Calculated properties

We ran DFT (LDA) on trigonal Mg6 Pt1 Rh2 in P-3m1 (-2% biaxial strain in the (0001) plane) and found that its DOS within ~0.2 eV of EF is 0.293 states/eV per atom.
We ran optPBE-vdW on hexagonal Fe2 Pd7 in P-62m (remark: doubtful: it includes the strain energy of another functional's geometry) and found that its E_f is -0.05 eV atom⁻¹.
When VIr3 in Pm-3m is calculated with DFT-PBEsol, the E_f is -0.48 eV atom⁻¹.
When tetragonal Ca3 Pb1 Se4 in P4/mmm is calculated with DFT-HSE06, the calculated Eg is 1.61 eV.
We ran DFT-r2SCAN on hexagonal As1 C2 Mn4 Ni1 in P-6m2 (+1.6% biaxial strain in the (11-20) plane, other dimensions held) (remark: doubtful) and found that its E(ε) − E(0) is 4.237 meV atom⁻¹ and its ⟨σ∥⟩ (tension positive) is 3.373 GPa.
When monoclinic Cu2 Hg1 Se1 Si1 Te3 in Cm (Cm order with 50% unlike pairs) is calculated with WC (remark: doubtful: it includes the strain energy of another functional's geometry), the energy per atom referenced to the Cm-ordered phase with 67% unlike pairs is 68.08 meV atom⁻¹.
We ran mBEEF on MoGa2 in P6222 (+1.5% biaxial strain in the (0001) plane) and found that its DOS within ~0.4 eV of EF is 0.404 states/eV per atom.
We ran HSE06+D3(BJ) on triclinic C10H8Br2Cl2N2Pd in P-1 (at 2 GPa) and found that its calculated Eg is 3.79 eV.
We ran r2SCAN+D3(BJ) on triclinic Br4 N2 O4 U1 in P-1 and found that its calculated minimum direct band gap is 1.702 eV.
When orthorhombic Ba2 S5 Sc2 in Ima2 (on the lattice of Ba2Lu2S5) is calculated with DFT-HSE06, the calculated Eg is 2.57 eV.
We ran PET-OMat-S (machine-learned potential) on trigonal Cl6 Cu1 Ni1 Rb2 in P-3m1 and found that its E_f is -1.30 eV atom⁻¹.
When tetragonal Cu3 Fe1 Ti4 in P4/mmm is calculated with DFT-PBEsol, the volume per atom is 13.6 Å3/atom.